At the r2SCAN level, Sc3GaO(10-10) surface [P6_3/mmc] (15.8 Å thick layer) shows an E_vac − EF of 3.97 eV.